DFT results

Within r²SCAN+rVV10, a free-standing ZrO2 slab (parent phase: non-polar orthorhombic Pbcn, orientation: (101), cation layers: 8) (reference cell for hkl: 5.0 × 5.6 × 5.2 Å, adsorbate loading per face: 3 H2O per 41 Å²) (remark: not checked against measurements; the Pbcn crystal isn't quite a minimum) is found to have a mean bond distance from surface O to its 3 nearest-neighbor cations of 2.11 Å, an average net atomic charge (Bader) of surface oxygen with 3 cation neighbors of -1.31 e, a ⟨d_M–OH⟩ for 1-coordinate surface OH of 2.09 Å, an average Bader charge per surface OH with 1 cation neighbor of -0.70 e, a mean bond distance from surface OH to its 2 neighbouring cations of 2.21 Å and a mean Bader charge of surface μ_2-OH of -0.71 e.